First-principles data

PBEsol ΔSCF on r2SCAN+rVV10 geometries predicts that an O atom (in C6H5CoO; bonded to C, and to Ti of the surface) of the adsorbed product of the step CoCp(CO)2 → Co(C5H5)(CO)* + CO* on bare TiN(100) (coverage 0.86 per nm²) (remark: not checked against measurements; the product may have lower forms) has a ΔE_B(O 1s) + Φ(adsorbate-free surface), relative to gaseous (C5H5)Co(CO)2, O bonded to C of -3.93 eV.
PBEsol ΔSCF on HSE06 geometries predicts that an O atom (bonded to 1 In at 2.02 Å and 2 Hf at 2.05 to 2.17 Å; 2.3 Å from the defect's centre; 0.3 Å into the amorphous In3GaZn2O8 from the interface) at an O vacancy (charge +2; 0.7 Å into the amorphous In3GaZn2O8 from the interface) in a stack of all-amorphous HfO2-on-In3GaZn2O8 stack (remark: atoms' shifts narrowly missed their lab check; one small model of the interface) has an O 1s core-electron binding energy shift (ΔCEBE), zeroed at the interior average of the amorphous In3GaZn2O8 film without the defect of 0.15 eV, an initial-state part of ΔE_B(O 1s) w.r.t. the mean E_B of interior sites in amorphous In3GaZn2O8 with the defect absent of 0.04 eV and a core-hole relaxation contribution to the O 1s chemical shift vs. the defect-free a-In3GaZn2O8 interior average of 0.11 eV.
LAK ΔSCF on r2SCAN geometries gives an O atom (neighbours Ga at 1.88 Å (which has 4 O), Zn at 1.91 Å (4 O), Zn at 1.94 Å (4 O), Zn at 2.35 Å (4 O); 2.41 Å from the defect) at interstitial H (charge -1; as H on metal; nearest metals Zn at 1.7 Å, Ga at 1.8 Å, Zn at 2.6 Å, Ga at 2.7 Å and Zn at 2.7 Å) in amorphous Ga-Zn oxide (Ga:Zn = 1:1) (remark: not checked against measurements; a learned potential made the glass; usually not the lowest form at this charge; without the cell's charged background, about 0.2 eV higher per unit of positive charge) an O 1s core-level binding energy shift relative to the O average in the defect-free film of -0.55 eV.
r2SCAN ΔSCF gives Al on La's site next to Sr on La's site in hexagonal La2O3 (P-3m1) (charge -1, atom: O with 1 Al at 1.79 Å, 2 La at 2.49 to 2.50 Å and 1 Sr at 2.79 Å, 1.8 Å from the defect) (remark: such values missed their lab check) a ΔE_B(O 1s) relative to the same site in the perfect lattice of 0.20 eV, an O 1s core-level binding energy shift relative to the average over O sites in the perfect crystal of 0.33 eV, an initial-state O 1s binding-energy shift with respect to the corresponding site in the pristine crystal of -0.15 eV and a screening contribution to the O 1s binding-energy shift with respect to the corresponding site in the pristine crystal of 0.35 eV.
PBEsol ΔSCF on r2SCAN+rVV10 geometries gives an O atom (in HO2; bonded to H and O; donating an H bond to O) of reacted O2 (turned into HO2 (with H from the slab, on C)) on (101) facet of SiO2 in the α-cristobalite phase capped with 4.9 OCH3 per nm² (θ = 0.61 nm⁻²) (remark: not checked against measurements; other products may be lower; less sure, as electrons probably drifted into a level that the hole pulls down) an O 1s binding energy shift relative to O bonded to 2 H in gas-phase H2O of -1.74 eV.
HSE06 ΔSCF on r2SCAN+rVV10 geometries gives an O atom (bonded to C, and to Hf of the surface) of intact adsorbed EtCOOH on surface-fluorinated (-111)-oriented monoclinic HfO2 (fluorine areal density 18.3 nm⁻²) (θ = 0.76 nm⁻²) (remark: not checked against measurements; the surface is metastable, as it has a lower form; a bond of the surface opens) a ΔE_B(O 1s) relative to gaseous CH3CH2COOH, O bonded to C of 1.19 eV.
HSE06 ΔSCF on r2SCAN+rVV10 geometries gives an O atom (bonded to C, and to Si of the surface; accepting an H bond from O) of intact adsorbed acetylacetone (enol) on clean Si(111) 2×2, adatom/rest-atom reconstructed (θ = 0.65 nm⁻²) (remark: not checked against measurements; the real surface's full reconstruction is left out; at best metastable, as a reacted form is lower) an O 1s binding energy shift relative to O bonded to C in gas-phase acetylacetone of -0.53 eV.
HSE06 ΔSCF predicts that an O atom (bonded to 1 H at 0.99 Å and 2 Al at 1.78 to 1.85 Å; bonded to the added H; 2.4 Å into the amorphous Al2O3 from the interface) at an O vacancy with added H (charge +3; 2.6 Å into the amorphous Al2O3 from the interface) in a stack of amorphous Al2O3 on amorphous InGaZn4O7 (remark: atoms' shifts narrowly missed their lab check; one small model of the interface; includes a wider rearrangement of the stack; atoms move off their sites; the passivant doesn't stay bonded at the defect) has an O 1s core-electron binding energy shift (ΔCEBE), zeroed at the interior average of the amorphous Al2O3 film without the defect of 2.33 eV.
PBEsol ΔSCF on HSE06 geometries predicts that an O atom (bonded to 2 Zr at 1.90 to 2.00 Å with an angle of 120°; 2.4 Å from the defect's centre; 0.2 Å into the amorphous SiO2 from the interface) at interstitial H (charge -1; 2.5 Å into the amorphous SiO2 from the interface) in a stack of all-amorphous ZrO2-on-SiO2 stack (remark: atoms' shifts narrowly missed their lab check; one small model of the interface) has an E_B(O 1s, with defect) − E_B(O 1s, same atom without defect) of -1.62 eV, a contribution of initial-state effects to the oxygen 1s XPS shift compared with the same atom without the defect of -0.99 eV and a ΔE_B^final(O 1s), screening term only, vs. the same atom without the defect of -0.63 eV.
HSE06 ΔSCF on r2SCAN geometries predicts that an O atom (of a hydroxyl; neighbours In at 2.09 Å (which has 5 O), In at 2.12 Å (6 O); H at 0.981 Å; 0.98 Å from the defect) at an O vacancy holding two H (charge +2; as one H on metal and a hydroxyl; the missing O was bonded to 2 In and 2 Ga; nearest metals Ga at 1.9 Å, In at 2.2 Å, In at 2.3 Å, Ga at 3.3 Å and Ga at 3.5 Å) in non-crystalline In-Ga oxide of metal composition In:Ga = 2:1 (remark: a learned potential made the glass; without the cell's charged background, about 0.2 eV higher per unit of positive charge) has an O 1s core-level binding energy shift relative to the O average in the defect-free film of 1.42 eV.
PBEsol ΔSCF on r2SCAN+rVV10 geometries gives an O atom (bonded to C and Ti, and to Mg of the surface; one of 4 alike) of intact adsorbed Ti(OiPr)4 on bare MgO(100) surface (θ = 0.57 nm⁻²) (remark: not checked against measurements) a core-level O 1s binding-energy shift relative to O bonded to C and Ti in gaseous Ti(OiPr)4 of -0.87 eV.
PBEsol ΔSCF on HSE06 geometries predicts that an O atom (bonded to 1 Si at 1.69 Å and 2 Hf at 2.14 to 2.19 Å; 2.7 Å from the defect's centre; 0.1 Å into the monoclinic HfO2 from the interface) at an O vacancy with added N (charge -1; 0.3 Å into the monoclinic HfO2 from the interface) in a stack of monoclinic HfO2(001) on amorphous SiO2 (remark: atoms' shifts narrowly missed their lab check; one small model of the interface) has an E_B(O 1s, with defect) − E_B(O 1s, same atom without defect) of -0.60 eV, a contribution of initial-state effects to the oxygen 1s XPS shift compared with the same atom without the defect of -0.49 eV and a ΔE_B^final(O 1s), screening term only, vs. the same atom without the defect of -0.11 eV.
LAK ΔSCF on r2SCAN geometries predicts that an O atom (neighbours Ga at 1.86 Å (which has 4 O), Ga at 1.90 Å (3 O), Ga at 1.92 Å (4 O); 2.38 Å from the defect) at an O vacancy holding one H (charge +1; as H on metal; the missing O was bonded to 2 Ga and 2 Zn; nearest metals Ga at 1.7 Å, Ga at 2.2 Å, Zn at 2.5 Å, Zn at 2.5 Å and Zn at 2.9 Å) in amorphous Ga-Zn oxide (Ga:Zn = 2:1) (remark: not checked against measurements; a learned potential made the glass; without the cell's charged background, about 0.2 eV higher per unit of positive charge) has an O 1s core-level binding energy shift relative to the O average in the defect-free film of 0.38 eV.
PBEsol ΔSCF on r2SCAN geometries gives an O atom (bonded to 2 Si at 1.59 to 1.66 Å with an angle of 166°; 2.2 Å from the defect's centre; 4.0 Å into the amorphous SiO2 from the electrode's outer plane) at an O vacancy (2.0 Å into the amorphous SiO2 from the electrode's outer plane) in a stack of TiN(001)/a-HfO2/a-SiO2/TiN(001) with 1.7 nm⁻² of excess O (remark: atoms' shifts narrowly missed their lab check; one small model of the interface; the stack has a lower, rebuilt form) an E_B(O 1s, with defect) − E_B(O 1s, same atom without defect) of -0.88 eV, a contribution of initial-state effects to the oxygen 1s XPS shift compared with the same atom without the defect of -0.50 eV and a ΔE_B^final(O 1s), screening term only, vs. the same atom without the defect of -0.38 eV.
r2SCAN ΔSCF gives an O atom (neighbours In at 2.00 Å (which has 5 O), In at 2.04 Å (5 O), In at 2.10 Å (5 O); 2.44 Å from the defect) at an O vacancy holding two H (charge 0; as two H on metals; the missing O was bonded to 1 In, 1 Ga and 2 Zn; nearest metals Ga at 1.6 Å, Zn at 1.9 Å, In at 2.5 Å, Zn at 2.7 Å and Zn at 3.4 Å) in amorphous 4:2:3 indium-gallium-zinc oxide (remark: not checked against measurements; a learned potential made the glass) an O 1s core-level binding energy shift relative to the O average in the defect-free film of -0.53 eV.
r2SCAN ΔSCF on r2SCAN+rVV10 geometries predicts that an O atom (in C5MoO5; bonded to C and Mo) of reacted Mo(CO)6 (split into C5MoO5 (on Pd) and CO (on Pd)) on adsorbate-free Pd(111) (θ = 0.95 nm⁻²) (remark: not checked against measurements; other products may be lower) has an O 1s XPS chemical shift (work function of the adsorbate-free surface added) from O bound to C in gas-phase molybdenum hexacarbonyl of -3.40 eV, an initial-state part of the O 1s shift (relative to O bonded to C in gaseous hexacarbonylmolybdenum, after adding the adsorbate-free surface's work function) of -0.61 eV and a final-state (screening) part of the O 1s shift (relative to O bonded to C in gaseous hexacarbonylmolybdenum, after adding the adsorbate-free surface's work function) of -2.79 eV.
HSE06 ΔSCF on r2SCAN geometries predicts that an O atom (neighbours In at 2.02 Å (which has 5 O), In at 2.07 Å (5 O), In at 2.31 Å (5 O); 2.58 Å from the defect) at interstitial H (charge -1; as H on metal; nearest metals Zn at 1.6 Å, In at 2.3 Å, In at 2.6 Å, Zn at 3.7 Å and Ga at 3.7 Å) in amorphous 3:1:1 indium-gallium-zinc oxide (remark: not checked against measurements; a learned potential made the glass; usually not the lowest form at this charge; includes a lasting rearrangement of the glass; without the cell's charged background, about 0.2 eV higher per unit of positive charge) has an O 1s core-level binding energy shift relative to the O average in the defect-free film of -0.55 eV.
HSE06 ΔSCF on r2SCAN geometries gives an O atom (neighbours Ga at 1.83 Å (which has 5 O), Ga at 1.93 Å (6 O), Zn at 2.10 Å (4 O), Ga at 2.12 Å (5 O); 3.88 Å from the defect) at an O vacancy (charge +2; the missing O was bonded to 1 In, 1 Ga and 1 Zn; nearest metals Zn at 2.2 Å, In at 2.4 Å, Ga at 2.7 Å, Ga at 3.2 Å and Ga at 3.8 Å) in amorphous 1:4:1 indium-gallium-zinc oxide (remark: not checked against measurements; a learned potential made the glass; without the cell's charged background, about 0.2 eV higher per unit of positive charge) an O 1s core-level binding energy shift relative to the O average in the defect-free film of 0.70 eV.
r2SCAN ΔSCF predicts that an O atom (of a hydroxyl; neighbours Zn at 1.96 Å (which has 4 O), Zn at 2.06 Å (4 O), In at 2.24 Å (5 O); H at 0.979 Å; 0.98 Å from the defect) at interstitial H (charge -1; as a hydroxyl; nearest metals Zn at 2.2 Å, In at 2.3 Å, In at 2.4 Å, In at 2.6 Å and Zn at 2.7 Å) in amorphous In-Zn oxide (In:Zn = 2:1) (remark: a learned potential made the glass; it may ionize in a larger cell; metals trap two of the electrons, and in HSE06 such forms are almost never as stable as charge +1; includes a lasting rearrangement of the glass; without the cell's charged background, about 0.2 eV higher per unit of positive charge) has an O 1s core-level binding energy shift relative to the O average in the defect-free film of 1.69 eV.
r2SCAN ΔSCF on HSE06 geometries predicts that an O atom (bonded to 1 Zn at 1.92 Å and 2 In at 2.03 to 2.12 Å; 2.9 Å from the defect's centre; 5.9 Å into the amorphous In3GaZn2O8 from the interface) at an O vacancy with added N (charge +1; 7.0 Å into the amorphous In3GaZn2O8 from the interface) in a stack of amorphous Al2O3 on amorphous In3GaZn2O8 (remark: atoms' shifts narrowly missed their lab check; one small model of the interface; includes a wider rearrangement of the stack) has an O 1s core-electron binding energy shift (ΔCEBE), zeroed at the interior average of the amorphous In3GaZn2O8 film without the defect of -0.17 eV.
PBEsol ΔSCF on r2SCAN geometries gives V(Ge)–Hf(Ge) in α-quartz germanium oxide (charge 0, atom: O with 1 Ge at 1.72 Å and 1 Hf at 2.01 Å, 2.0 Å from the defect) (remark: such values missed their lab check) an O 1s BE shift vs. pristine crystal of -1.12 eV.
PBEsol ΔSCF on HSE06 geometries predicts that an O atom (bonded to 3 La at 2.26 to 2.37 Å; 3.8 Å from the defect's centre; 6.2 Å into the amorphous La2O3 from the interface) at an O vacancy (charge +1; spin moment 1 μB; 3.5 Å into the amorphous La2O3 from the interface) in a stack of amorphous La2O3 on amorphous HfO2 (remark: atoms' shifts narrowly missed their lab check; one small model of the interface; the mean of any spin-split line) has an E_B(O 1s, with defect) − E_B(O 1s, same atom without defect) of 0.01 eV.
r2SCAN ΔSCF gives an O atom (neighbours Ga at 1.83 Å (which has 4 O), Ga at 1.92 Å (4 O), Zn at 1.98 Å (4 O); 2.48 Å from the defect) at an O vacancy holding one H (charge +1; as H on metal; the missing O was bonded to 3 Ga; nearest metals Ga at 1.8 Å, Ga at 2.3 Å, Ga at 3.1 Å, Zn at 3.1 Å and Ga at 3.5 Å) in non-crystalline Ga-Zn oxide of metal composition Ga:Zn = 5:1 (remark: not checked against measurements; a learned potential made the glass; without the cell's charged background, about 0.2 eV higher per unit of positive charge) an O 1s core-level binding energy shift relative to the O average in the defect-free film of 0.21 eV.
r2SCAN ΔSCF gives an O atom (neighbours Zn at 2.02 Å (which has 3 O), Zn at 2.04 Å (4 O), In at 2.12 Å (5 O), In at 2.18 Å (5 O); 2.82 Å from the defect) at an O vacancy holding one H (charge +1; as H on metal; the missing O was bonded to 2 In and 2 Zn; nearest metals In at 1.9 Å, Zn at 2.0 Å, Zn at 2.4 Å, In at 2.6 Å and Ga at 3.5 Å) in amorphous 5:1:3 indium-gallium-zinc oxide (remark: not checked against measurements; a learned potential made the glass; without the cell's charged background, about 0.2 eV higher per unit of positive charge) an O 1s core-level binding energy shift relative to the O average in the defect-free film of 0.43 eV.